Simulation summary

| Compound | Space group | System | Theory | Remark | Result |
|---|---|---|---|---|---|
| OH-terminated α-cristobalite SiO₂(101) with 4.9 single Si-OH groups per nm² | - | band of the wag of NH2 bonded to Hf and N (mixed with the bend of OH bonded to Hf and Si; one mode per cell) at the reacting site after the step O-HfCl3* + N2H4 → O-HfCl2(NHNH2)* + HCl (earlier: HfCl4 binds at O-H and loses Cl as HCl), 1.6 nm² cell | PBEsol | not checked against measurements; another conformer than in r2SCAN+rVV10; the product may have lower forms; rough, from few k-points | I_IR per cell (in-plane, x + y) 140 km/mol |
| aqueous conversion of [Fe(C6H5O7)(OH)(H2O)2]²⁻ (octahedral, quintet, ligand bound by 1 alcohol OH and 2 carboxyl O, protonated at coordinated alcohol O) to [Fe(C6H5O7)(OH)(H2O)3]²⁻ (octahedral, quintet, ligand bound by 1 alcohol OH and 1 carboxyl O, protonated at coordinated alcohol O) | - | balanced by liquid water; ligand, in any protonation state: citrate | ωB97M-V/SMD//B3LYP-D4 with no outer waters | not checked against measurements | Gibbs energy change under standard-state conditions at 25 °C 31.7 kJ mol⁻¹ |
| 4H-silicon carbide | P6₃mc | pair made of P on the C site and a C monovacancy (P_C–V_C), on the hexagonal site of C and the quasi-cubic site of C, net spin 0 μB at charge +1 and 1 μB at charge 0 | HSE06 + one-dimensional multiphonon theory | one charge is never the lowest (negative U); from an extrapolated curve; other routes probably dominate; such values missed their lab check badly, and real capture can be far faster | direct NMP hole capture cross section, 150 K, charge state 0 3.7e-24 cm²; direct NMP hole capture cross section, 450 K, charge state 0 2.5e-22 cm²; direct multiphonon rate coefficient for hole capture at T = 300 K into the defect with initial charge q = 0 2.7e-16 cm³/s; thermal activation energy of σ_p near 300 K, hole capture by the defect in charge state 0 0.12 eV |
| monoclinic cobalt monogermanide | C2/m | (110) top surface, current in that plane and perpendicular to [001], single crystal with fully diffuse surfaces | r2SCAN + a Boltzmann size-effect model | not checked against measurements; its bulk resistivity comes from a calculation that missed its lab check | ρ_film (5 nm, 295 K) 102 μΩ cm; ρ_film (10 nm, 295 K) 74.4 μΩ cm; ρ_film (20 nm, 295 K) 59.4 μΩ cm |